{"compound": "amorphous 4:1:1 indium-gallium-zinc oxide", "system": "O atom (bonded to 3 In; 2.59 Å from the defect) at an O vacancy holding one H (charge -1; as H on metal; the missing O was bonded to 4 In; nearest metals In at 1.8 Å, In at 2.0 Å, In at 2.6 Å, In at 2.8 Å and In at 3.4 Å)", "method": "r2SCAN", "remark": "such values missed their lab check; a learned potential made the glass; it may ionize in a larger cell; metals trap two of the electrons, and in HSE06 such forms are almost never as stable as charge +1", "quadrupole coupling C_Q of ¹⁷O [MHz]": 5.40, "field-gradient asymmetry η": 0.24}
{"compound": "ordered In0.125Al0.875N", "space_group": "Cm, no. 8", "system": "substitutional Sb on the In site (Sb_{In}), ordered alloy, Δμ_Sb = -0.5 eV and Δμ_In = 0 eV relative to the elemental phases", "method": "r2SCAN with HSE06 band edges", "remark": "not checked against measurements", "formation energy with Fermi level at valence band top (charge +2) [eV]": -2.29, "formation energy with Fermi level at valence band top (charge +1) [eV]": 0.83, "formation energy with Fermi level at valence band top (charge 0) [eV]": 4.22, "formation energy with Fermi level at valence band top (charge -1) [eV]": 8.80, "formation energy with Fermi level at valence band top (charge -2) [eV]": 13.71, "formation energy with Fermi level in mid gap [eV]": 2.24}
{"compound": "amorphous 1:3:6 indium-gallium-zinc oxide", "system": "O atom (bonded to 1 Ga and 3 Zn; 2.54 Å from the defect) at interstitial H (charge +1; as a hydroxyl; nearest metals Ga at 2.4 Å, Zn at 2.4 Å, Zn at 2.6 Å, Ga at 3.2 Å and Zn at 3.4 Å)", "method": "HSE06 on r2SCAN geometries", "remark": "such values missed their lab check; a learned potential made the glass; the sign means little, as η is near 1", "quadrupole coupling C_Q of ¹⁷O [MHz]": 3.59}
{"compound": "Mo atom occupying an Zr site in amorphous Zr41Si11N48", "system": "averaged over sites", "method": "r2SCAN", "remark": "a learned potential made the glass", "Bader charge of Mo [e]": 1.44, "Bader volume of Mo [Å³]": 13.8, "magnetic moment of Mo [μB]": 0.0, "distance from Mo to its nearest atom [Å]": 1.97}